compound  space group  case  experiment  method  remark  result
alpha-quartz silica  -  osmium atom occupying a silicon lattice site, charge +1, spin 1/2, about C2 symmetry, nucleus: Si with 4 O at 1.59 to 1.67 Å, 3.15 Å from the atom with the most spin, mean of 2 alike  -  PBEsol on HSE06 geometries  the isotropic part lacks core polarization  isotropic ²⁹Si hyperfine coupling a -15.6 MHz; axial ²⁹Si hyperfine coupling b (A∥ = a + 2b) -1.67 MHz
reaction Si2H6* + Cl* → SiH3SiH2* + HCl* on Si-terminated ZrSi2(021) (axes c < a < b)  -  -  -  harmonic transition-state theory on r2SCAN+rVV10//rev-vdW-DF2  the same calculation in rev-vdW-DF2 missed its lab check on barriers; a pose with a barely broken bond is lower  log10 of the forward rate constant in s⁻¹ (200 °C, per site at unit coverages) -2.9; log10 of the forward rate constant in s⁻¹ (300 °C, per site at unit coverages) 0.0; log10 of the forward rate constant in s⁻¹ (400 °C, per site at unit coverages) 2.0
HfO₂:Sn (Pca2₁, Sn on 6.25% of cation sites)  -  stress-free, one quasi-random Hf30Sn2O64 cell  -  hybrid DFT (HSE06)  not checked against measurements  lattice constant a 5.256 Å; lattice constant b 5.030 Å; lattice constant c 5.064 Å
amorphous InGaZnO_x (In/Ga/Zn molar ratio 1/1/2)  -  Zn atom (bonded to 4 O; to 3 O without the defect; 3.60 Å from the defect) at interstitial H (charge -1; as H on metal; nearest metals Ga at 1.6 Å, Zn at 2.1 Å, Zn at 3.0 Å, In at 3.2 Å and Zn at 3.3 Å)  -  HSE06 on r2SCAN geometries  such values missed their lab check; a learned potential made the glass; usually not the lowest form at this charge; includes a lasting rearrangement of the glass; the sign means little, as η is near 1  quadrupole coupling C_Q of ⁶⁷Zn 23.1 MHz
gas-phase ion-pair formation e⁻ + EtNH2 → C2H5⁺ + NH2⁻ + e⁻  -  parent molecule: ethylamine  -  PBE0-D3(BJ)//ωB97X-D3(BJ)  not checked against measurements  thermochemical threshold energy at 0 K 11.11 eV
polar orthorhombic (Pca21) Hf0.5Zr0.5O2 with La on 6.25% of the cation sites, Ti on 3.12% of the cation sites and compensating vacancies on 1.56% of the O sites  -  stress-free, one quasi-random Zr15Hf14La2TiO63 cell, lowest unconstrained path found for polarization reversal in 32 formula units  -  HSE06 on r2SCAN+rVV10 geometries  -  calculated band gap (at the transition state) 4.7 eV
interstitial O at the coincidence interface of tetragonal WSi2(110) with Ti-terminated TiN(111)  -  one solute atom per 0.71 nm², matched at 4:9 surface cells, rotated by 0.2°, TiN strained by 1.2% and 0.4%  -  RPBE  the same calculation in r2SCAN missed its lab check; an idealized interface, with no sites tried inside the TiN; the conductor would break within itself first  Rice-Wang change in the work of separation per solute atom (negative if embrittling) (solute on the WSi2 fracture surface) -1.11 eV
ZrCp(NMe2)3 adsorbed on Si(100)-(2×1), with one OH and one H on each dimer, and every OH on the same side of the row  -  coverage 0.85 per nm², intact  -  r2SCAN+rVV10  at best metastable, as a reacted form is lower in r2SCAN+rVV10  shortest hydrogen bond (O-H···N, from the surface's H to the acceptor) 1.53 Å; largest change in Zr-N bond length on adsorption 0.098 Å; largest change in Zr-C bond length on adsorption -0.043 Å; largest change in C-N bond length on adsorption 0.013 Å
pristine Cu(111)  -  Ge atom (bonded to 2 H, and to 3 Cu of the surface) of intact adsorbed GeH2, coverage 1.14 per nm²  -  r2SCAN ΔSCF on r2SCAN+rVV10 geometries  its lab check passed, but had no case like this; a 3p hole stands in for the 3d one; at best metastable, as a reacted form is lower  core-level Ge 3d5/2 binding energy (from the Fermi level, calibrated to one measured line) 28.54 eV
bare Mo(110) surface  -  reaction Mo(C6H6)2 → C12H11Mo* + H* (by C-H scission) at a full inhibitor layer of acetylacetone (enol) (bound by Hacac → C5H7O2* + ½ H2; 3.3 per nm²), 1.54 nm² cell, gas at 10 Pa  -  transition-state theory on rev-vdW-DF2//r2SCAN+rVV10  not checked against measurements; a spectator ligand has slipped on or left its metal; a structure isn't fully relaxed; assumes that the H is carried off; with estimated vibrations  log10 of the net rate per site in s⁻¹, ignoring competing reactions (150 °C) -32.0; log10 of the net rate per site in s⁻¹, ignoring competing reactions (250 °C) -26.1; log10 of the net rate per site in s⁻¹, ignoring competing reactions (350 °C) -22.0
β-Ga2O3  C2/m  Ni on Ga's site, charge -1, spin 1, on the Ga site with 6 O at a mean 2.00 Å, about Cs symmetry, nucleus: Ni with 6 O at 2.01 to 2.14 Å, part of the defect and with the most spin  -  hybrid DFT (HSE06)  -  net spin on the atom (in its Voronoi cell) 1.746 electrons; net s spin on the atom (in its PAW sphere) 0.003 electrons; net p spin on the atom (in its PAW sphere) 0.001 electrons; net d spin on the atom (in its PAW sphere) 1.730 electrons
gaseous (3-aminopropyl)triethoxysilane (APTES)  -  Si atom (bonded to 3 O and C), isolated molecule  -  r2SCAN on r2SCAN+rVV10 geometries  -  Bader charge of Si (ground state) 3.10 e; Bader charge of Si (with the core hole, counting its charge) 2.92 e
gas-phase dissociative ionization e⁻ + Mo(NtBu)2H2 → Mo(NtBu)2H + H⁺ + 2 e⁻  -  -  -  r2SCAN-D4//ωB97X-D3(BJ)  not checked against measurements  thermochemical threshold energy at 0 K 16.64 eV
amorphous Ta2O5 with 4.7 OH per nm²  -  band of the bend of OH bonded to Ta (the 2nd highest in wavenumber of 3 such; 2 modes per cell), 1.3 nm² cell  -  DFT (PBEsol)  not checked against measurements; one small patch, and a learned potential made the glass; rough, from few k-points  infrared intensity (per cell, summed over both in-plane directions) 120 km/mol
B1 magnesium oxide  -  potassium atom occupying a magnesium lattice site  -  r2SCAN with HSE06 band edges + a polaron self-interaction correction  such peaks were too low in GaN; this method missed its lab check on levels  emission peak if radiative (electron capture at charge 0) 4.01 eV
clean (0001) face of Al₂O₃ in the alpha phase  -  surface Al atom (bonded to 3 O, and to C of the adsorbate; 0.4 Å above the adsorbate-free surface's top heavy atom) beside reacted GaEt3 (split into C4H10Ga (on Al and O) and C2H5 (on Al)), coverage 0.73 per nm²  -  HSE06 ΔSCF on r2SCAN+rVV10 geometries  its lab check passed, but had no case like this; other products may be lower  core-level Al 2p3/2 binding-energy shift (relative to the substrate's own line) -0.02 eV
amorphous InGaZnO_x (In/Ga/Zn molar ratio 1/2/1)  -  O atom (bonded to 1 In and 2 Ga at 1.86 to 2.06 Å), defect-free, quenched sample 3  -  HSE06 on r2SCAN geometries  such values missed their lab check; a learned potential made the glass  quadrupole coupling C_Q of ¹⁷O 5.71 MHz
a 5-atom Rh cluster on bare TiN(100)  -  lowest form found, unreacted with the surface  -  DFT (PBEsol)  the same calculation in r2SCAN+rVV10 missed its lab check  binding energy per atom against isolated adatoms (positive if bound) 0.87 eV; energy to detach one atom as an isolated adatom 1.78 eV; energy per atom relative to the bulk metal 1.28 eV; binding energy per atom against free atoms (positive if bound) 5.39 eV; energy to split into adsorbed clusters of 3 and 2 atoms 1.98 eV
vapor-phase elimination of atomic O from PdOCl to give PdCl  -  -  -  PBE0-D3(BJ)//ωB97X-D3(BJ)  not checked against measurements  bond dissociation energy at 0 K 2.54 eV
gas-phase electron-impact dissociative ionization Ni(NH₂) + e⁻ → NH₂⁺ + Ni + 2e⁻  -  -  -  ωB97M-V//ωB97X-D3(BJ)  not checked against measurements; the double hybrid and the other functionals disagree  thermochemical threshold energy at 0 K 13.95 eV
second transition state in the aqueous cleavage of the Ge-H bond of Ge(GeH3)(OH)2-H (a cluster model of germanium) by HF2⁻  -  3 further explicit waters, etchant at 1 mol/L, associative path; at this point: Ge-H breaks and H transfer  -  B3LYP-D4/C-PCM  -  Ge-H distance (bond to the leaving group) 1.954 Å; magnitude of the imaginary frequency 462 cm-1
H/Ru(0001) (θ = 1 ML, fcc hollows)  -  HfCl4 adsorbed, 1.01 nm² cell  -  transition-state theory on r2SCAN+rVV10  not checked against measurements; another reaction may be faster  Arrhenius activation energy of molecular desorption (250 °C) 0.39 eV; log10 of the prefactor of molecular desorption in s⁻¹ (250 °C) 16.1; log10 of the rate constant of molecular desorption in s⁻¹ (150 °C) 11.4; log10 of the rate constant of molecular desorption in s⁻¹ (250 °C) 12.3; log10 of the rate constant of molecular desorption in s⁻¹ (350 °C) 12.9
tetragonal Au₂Be  I4/mmm  -  -  r2SCAN + spin-orbit coupling  not checked against measurements  Fermi surface area summed over both spins 33.5 Å⁻²; mean Fermi velocity 12.7 ×10⁵ m/s; density of states at the Fermi level 0.246 states/(eV atom)
layer of P(ads) on (Mo,N)-terminated β-Mo₂N(001)  -  1.08 nm² cell  -  optB88-vdW//rev-vdW-DF2  not checked against measurements  mean formation energy per adsorbate (18.5 per nm², against PH3(g) and H2(g)) -0.58 eV
gas-phase reaction WCl5 + SiF(OH)(OSiH3)2 → W(OSiF(OSiH3)2)Cl4 + HCl  -  second reactant: a molecular model of a silanol beside a fluoride; surface modeled: silica  -  ωB97M-V//ωB97X-D3(BJ)  -  Eckart tunneling factor at the highest transition state (100 °C) 1; Eckart tunneling factor at the highest transition state (200 °C) 1; Eckart tunneling factor at the highest transition state (300 °C) 1; Eckart tunneling factor at the highest transition state (400 °C) 1
elementary step CH₃CH(CH₃)NC(CH₃)NC(CH)CH₃* → CH₃CH(CH₃)NCCH₃* + CH₃C(CH)N* on NiAl(110) with mixed Al/Ni termination  -  -  -  RPBE//rev-vdW-DF2  -  activation barrier from the adsorbed reactant 1.27 eV
pair of neutral Sr and Sn atoms in vacuum  -  lowest electronic state found  -  scalar-relativistic r2SCAN  -  energy of the next electron configuration found above the lowest (1.8 Å apart) 0.72 eV; energy of the next electron configuration found above the lowest (2 Å apart) 0.32 eV; energy of the next electron configuration found above the lowest (2.2 Å apart) 0.21 eV; energy of the next electron configuration found above the lowest (2.4 Å apart) 0.06 eV; energy of the next electron configuration found above the lowest (2.6 Å apart) 0.38 eV; energy of the next electron configuration found above the lowest (2.8 Å apart) 0.39 eV
CH₃C(O)OOH + GeHF(SiH₃)₂ → CH₃COOH + GeF(OH)(SiH₃)₂ (in water)  -  undissociated molecules at 1 mol/L in pure water, no explicit solvent  -  DLPNO-CCSD(T)/CBS//B3LYP-D4 plus ωB97M-V/SMD solvation  checked against only a few measurements  Gibbs energy of reaction at 25 °C -382.8 kJ/mol
bixbyite indium oxide  Ia3̄  carbon–hydrogen defect pair (C_O–Hᵢ), charge +1, C1 symmetry, local vibrational mode: the 3rd highest of 6, a bend or wag of H across its bond to C  -  RPBE at r2SCAN's lattice  -  harmonic wavenumber 917 cm-1
NH₂/NH-terminated β-Si₃N₄(0001) (6.0 NH₂ nm⁻², 6.0 NH nm⁻²)  -  reaction N-InMe2* + NH3 → N-InMe(NH2)* + CH4 (co-reactant's ligand exchange; following N-H* + InMe3 → N-InMe2* + CH4; the grafted In is bonded to one N and two NH2 of the surface), 1.50 nm² cell  -  transition-state theory on ωB97M-V//r2SCAN+rVV10  r2SCAN+rVV10 missed its lab check on barriers  log10 of the rate constant of crossing the barrier in s⁻¹ (from the adsorbed state, 300 °C) 0.5; log10 of the rate constant of crossing the barrier in s⁻¹ (from the adsorbed state, 400 °C) 2.2
CuBe  Pm-3m  -  a = 2.7 Å (CsCl type, 298 K)  DFT (r2SCAN)  -  lattice constant a 2.6728 Å
amorphous InGaZnO_x (In/Ga/Zn molar ratio 1/3/6)  -  Zn atom (bonded to 4 O; 3.96 Å from the defect) at interstitial H (charge +1; as a hydroxyl; nearest metals Zn at 2.5 Å, In at 2.5 Å, Zn at 2.8 Å, In at 2.8 Å and Zn at 2.8 Å)  -  HSE06 on r2SCAN geometries  such values missed their lab check; a learned potential made the glass  quadrupole coupling C_Q of ⁶⁷Zn 23.7 MHz